Computed values

| compound | system | method | remark | result |
|---|---|---|---|---|
| clean Ru(0001) surface | reaction HfCp(NMe2)3 → C11H22HfN3* + H* (by C-H scission; HfCp(NMe2)3 = (cyclopentadienyl)tris(dimethylamido)hafnium) at a full inhibitor layer of ethanol (bound by EtOH → C2H5O* + ½ H2; 5.7 per nm²), less one molecule per cell,, 1.57 nm² cell, gas at 10 Pa | transition-state theory on optB88-vdW//r²SCAN+rVV10 | not checked against measurements; an unconfirmed saddle; assumes that the H is carried off; the inhibitors move aside, over an unknown barrier; with estimated vibrations | log10 of the net turnover frequency in s⁻¹ at 150 °C, neglecting competing reactions -9.2; log10 of the net turnover frequency in s⁻¹ at 250 °C, neglecting competing reactions -8.8; log10 of the net turnover frequency in s⁻¹ at 350 °C, neglecting competing reactions -8.5 |
| bare W(110) | reaction [C5H7O2]* + Mo(MeCp)(CO)2(NO) → [C5H7O2]Mo(MeCp)(CO)(NO)* + CO (Mo(MeCp)(CO)2(NO) = dicarbonyl(methylcyclopentadienyl)(nitrosyl)molybdenum) at a full inhibitor layer of acetylacetone (enol) (bound by Hacac → C5H7O2* + ½ H2; 2.7 per nm²), 1.48 nm² cell, gas at 10 Pa | transition-state theory on rev-vdW-DF2//r²SCAN+rVV10 | not checked against measurements; a spectator ligand has slipped on or left its metal; an unconfirmed saddle; the separated products may be too high; with estimated vibrations | log10 of the net turnover frequency in s⁻¹ at 150 °C, neglecting competing reactions -30.5; log10 of the net turnover frequency in s⁻¹ at 250 °C, neglecting competing reactions -25.7; log10 of the net turnover frequency in s⁻¹ at 350 °C, neglecting competing reactions -22.3 |
| non-crystalline Al₂O₃ with 7.2 surface OH groups per square nanometer | reaction [C5H7O2]* + AlMe2(OiPr) → Me* + [C5H7O2]AlMe(OiPr)* (AlMe2(OiPr) = isopropoxodimethylaluminium) at a full inhibitor layer of acetylacetone (enol) (bound by Hacac + OH* → C5H7O2* + H2O; 3.6 per nm²), 1.11 nm² cell, gas at 10 Pa | transition-state theory on rev-vdW-DF2//r²SCAN+rVV10 | not checked against measurements; a higher saddle may lie on the way; a product has no bond to the surface, and might desorb; an unconfirmed saddle; one patch of a glass that a learned potential made; the slab has a lower form; with estimated vibrations | log10 of the net turnover frequency in s⁻¹ at 150 °C, neglecting competing reactions -15.2; log10 of the net turnover frequency in s⁻¹ at 250 °C, neglecting competing reactions -13.1; log10 of the net turnover frequency in s⁻¹ at 350 °C, neglecting competing reactions -11.7 |
| TiN(111), with a full layer of O in the places of the next N, and H on one O in three, carrying the product of O-H* + RuO4 → O* and (RuO4·H)* | reaction RuO3(OH)* + H2 → RuHO2(OH)2*, 0.93 nm² cell, gas at 10 Pa | transition-state theory on rev-vdW-DF2//r²SCAN+rVV10 | not checked against measurements; a structure isn't fully relaxed; includes a rearrangement of the surface; the adsorbed molecule has a nearly broken bond; the product can fall back, so it assumes a further step that takes 1 s; the reference surface relaxed to a lower form | log10 of the net turnover frequency in s⁻¹ at 150 °C, neglecting competing reactions -0.4; log10 of the net turnover frequency in s⁻¹ at 250 °C, neglecting competing reactions -1.7; log10 of the net turnover frequency in s⁻¹ at 350 °C, neglecting competing reactions -3.2; log10 of the net turnover frequency in s⁻¹ at 450 °C, neglecting competing reactions -4.2 |
| amorphous HfO2 with 6.7 OH per nm² | reaction [C4H9S]* + MoCl5 → Cl* + [C4H9S]MoCl4 at a full inhibitor layer of butanethiol (bound by BuSH + OH* → C4H9S* + H2O; 3.3 per nm²), less one molecule per cell,, 1.19 nm² cell, gas at 10 Pa | transition-state theory on optB88-vdW//r²SCAN+rVV10 | not checked against measurements; from a constrained structure, not a true saddle; in the adsorbed product the ligand only bridges to the surface; one patch of a glass that a learned potential made; the products lie above the transition state; with estimated vibrations | log10 of the net turnover frequency in s⁻¹ at 250 °C, neglecting competing reactions 4.1; log10 of the net turnover frequency in s⁻¹ at 400 °C, neglecting competing reactions 4.1; log10 of the net turnover frequency in s⁻¹ at 550 °C, neglecting competing reactions 4.0 |
| clean Mo(110) surface | reaction [C6H5N]H* + SiH3(NiPr2) → [C6H5N]SiH3* + HNiPr2 (SiH3(NiPr2) = (diisopropylamino)silane) at a full inhibitor layer of aniline (bound by aniline → C6H6N* + ½ H2; 2.6 per nm²), 1.54 nm² cell, gas at 10 Pa | transition-state theory on optB88-vdW//r²SCAN+rVV10 | not checked against measurements; an unconfirmed saddle; with estimated vibrations | log10 of the net turnover frequency in s⁻¹ at 150 °C, neglecting competing reactions -14.9; log10 of the net turnover frequency in s⁻¹ at 250 °C, neglecting competing reactions -12.4; log10 of the net turnover frequency in s⁻¹ at 350 °C, neglecting competing reactions -10.7 |
| clean Cu(111) surface | reaction SiMe2(nBu)(NMe2) → SiMe2(nBu)* + NMe2* (SiMe2(nBu)(NMe2) = butyl(dimethylamino)dimethylsilane), 1.48 nm² cell, gas at 10 Pa | transition-state theory on rev-vdW-DF2//r²SCAN+rVV10 | this method missed its lab check on sticking probabilities; the product can fall back, so it assumes a further step that takes 1 s; with estimated vibrations | log10 of the net turnover frequency in s⁻¹ at 150 °C, neglecting competing reactions -13.4; log10 of the net turnover frequency in s⁻¹ at 250 °C, neglecting competing reactions -13.1; log10 of the net turnover frequency in s⁻¹ at 350 °C, neglecting competing reactions -13.6; log10 of the net turnover frequency in s⁻¹ at 450 °C, neglecting competing reactions -14.0 |
| amorphous MoO₃ with 4.1 × 10¹⁴ OH/cm² (model of Mo native oxide) | reaction O-H* + Mo(NtBu)2(NMe2)2 → O-Mo(NtBu)2(NMe2)* + HNMe2 (Mo(NtBu)2(NMe2)2 = bis(tert-butylimido)bis(dimethylamido)molybdenum), 1.46 nm² cell, gas at 10 Pa | transition-state theory on optB88-vdW//r²SCAN+rVV10 | r2SCAN+rVV10 missed its lab check on sticking probabilities; an electron probably moves on adsorption; an upper limit; its electronic state is in doubt; no saddle was found; one patch of a glass that a learned potential made; the adsorbed molecule is an ion | log10 of the net turnover frequency in s⁻¹ at 150 °C, neglecting competing reactions 4.2; log10 of the net turnover frequency in s⁻¹ at 250 °C, neglecting competing reactions 4.1; log10 of the net turnover frequency in s⁻¹ at 350 °C, neglecting competing reactions 4.1; log10 of the net turnover frequency in s⁻¹ at 450 °C, neglecting competing reactions 4.0 |
| methylated amorphous SiO2 (a model of SiOCH), with 2.8 Si-CH3 and 1.4 OH per nm² | reaction [C2H3O2]* + Ru(tmm)(CO)3 → [C2H3O2]Ru(tmm)(CO)2* + CO (Ru(tmm)(CO)3 = tricarbonyl(trimethylenemethane)ruthenium) at a full inhibitor layer of acetic acid (bound by AcOH + OH* → C2H3O2* + H2O; 0.7 per nm²), 1.45 nm² cell, gas at 10 Pa | transition-state theory on HSE06-D3(BJ)//r²SCAN+rVV10 | not checked against measurements; an unconfirmed saddle; one patch of a glass that a learned potential made; the slab may have a lower form; with estimated vibrations | log10 of the net turnover frequency in s⁻¹ at 150 °C, neglecting competing reactions -19.1; log10 of the net turnover frequency in s⁻¹ at 250 °C, neglecting competing reactions -15.6; log10 of the net turnover frequency in s⁻¹ at 350 °C, neglecting competing reactions -13.1 |
| (0001) surface of β-Si₃N₄ with 6.0 OH and 6.0 NH groups per square nanometre | reaction Mo(CO)6 → Mo(CO)5* + CO, 1.50 nm² cell, gas at 10 Pa | transition-state theory on rev-vdW-DF2//r²SCAN+rVV10 | this method missed its lab check on sticking probabilities; the slab has a lower form | log10 of the net turnover frequency in s⁻¹ at 150 °C, neglecting competing reactions -12.9; log10 of the net turnover frequency in s⁻¹ at 250 °C, neglecting competing reactions -10.4; log10 of the net turnover frequency in s⁻¹ at 350 °C, neglecting competing reactions -8.7; log10 of the net turnover frequency in s⁻¹ at 450 °C, neglecting competing reactions -7.5 |
| non-crystalline Ta₂O₅ with 4.7 surface OH groups per square nanometer | reaction O-[C3H9Si]* + Hf(NMe2)4 → O-Hf(NMe2)3* + [C3H9Si]NMe2 (Hf(NMe2)4 = tetrakis(dimethylamido)hafnium) at a full inhibitor layer of (dimethylamino)trimethylsilane (bound by SiMe3(NMe2) + H* → SiC3H9* + C2H7N; 3.9 per nm²), less one molecule per cell,, 1.27 nm² cell, gas at 10 Pa | transition-state theory on HSE06-D3(BJ)//r²SCAN+rVV10 | not checked against measurements; from a constrained structure, not a true saddle; one patch of a glass that a learned potential made; the slab has a lower form; with estimated vibrations | log10 of the net turnover frequency in s⁻¹ at 150 °C, neglecting competing reactions -24.2; log10 of the net turnover frequency in s⁻¹ at 250 °C, neglecting competing reactions -20.7; log10 of the net turnover frequency in s⁻¹ at 350 °C, neglecting competing reactions -18.2 |
| non-crystalline TiO₂ with 4.1 surface OH groups per square nanometer | reaction [C2H5O]* + MoCl5 → Cl* + [C2H5O]MoCl4 at a full inhibitor layer of ethanol (bound by EtOH + OH* → C2H5O* + H2O; 4.1 per nm²), less one molecule per cell,, 1.46 nm² cell, gas at 10 Pa | transition-state theory on HSE06-D3(BJ)//r²SCAN+rVV10 | not checked against measurements; from a constrained structure, not a true saddle; one patch of a glass that a learned potential made; the adsorbed product is only the whole precursor, with a bridging ligand; the products lie above the transition state; with estimated vibrations | log10 of the net turnover frequency in s⁻¹ at 250 °C, neglecting competing reactions 4.1; log10 of the net turnover frequency in s⁻¹ at 400 °C, neglecting competing reactions 4.1; log10 of the net turnover frequency in s⁻¹ at 550 °C, neglecting competing reactions 3.9 |